When Cu1 Nd2 O4 (I4/mmm) is calculated with r2SCAN, the magnetization M is 0.82 μ_B/atom. When La1 O6 Ta1 Ti1 (P312) is calculated with PET-OMat-S (machine-learned potential), the volume is 13.8 Å³/atom. We ran PBEsol on YPt2Si2 (P4/nmm) and found that its formation energy is -1.16 eV atom⁻¹. We ran WC on a nanosheet of Bi1 S3 Sb1 and found that its electron affinity is 5.29 eV. We ran rev-vdW-DF2 on Ge3 S1 Se3 Sn1 (Pm) (+3.6% uniaxial strain along [010]) and found that its volume is 24.0 Å³/atom. When Cu2 In1 (P6/mmm) (on the lattice of LaCu2) is calculated with r2SCAN, the N(E) within ~0.2 eV of E_F is 0.392 states/eV per atom and the mean carrier speed at the Fermi energy is 9.960 10⁵ m/s. We ran PET-OMAD-S (machine-learned potential) on a nanosheet of Ge1 Se1 (+1.5% biaxial strain in its plane) (remark: without LO-TO splitting) and found that its highest Γ-point phonon frequency is 234 cm^-1. We ran PBEsol on C2 Si1 Zr1 (P63mc) and found that its average electron effective mass is 0.45 m0. We ran PBEsol on In3 O6 Sc1 (R3) and found that its volume is 12.5 Å³/atom. When F6 Rb1 Sb1 (R-3) (on the lattice of CsSbF6) is calculated with PBE0@PBE, the computed E_g (direct) is 8.183 eV. When Ir1 O6 W1 (P4/mmm) is calculated with PET-MAD-S 1.6 (machine-learned potential), the elastic tensor component C44 is 65.87 GPa. We ran PBEsol on W2MoCrN4 (P-3m1) (+1.5% uniaxial strain along [11-20], other dimensions held) (remark: doubtful) and found that its mean NN distance is 2.121 Å, its shortest bond length from Cr to its first coordination sphere is 2.087 Å and its longest Cr bond length in the first coordination shell is 2.095 Å.